According to r2SCAN, GaTi4N2S (space group P-6m2) has a product of resistivity and electron mean free path along the least favourable axis of 29.8 ×10⁻¹⁶ Ω m².